DFT results

strontium copper antimonide (SrCu₆Sb₄) (space group P6̄); r2SCAN meta-GGA; formation energy: -0.1 eV per atom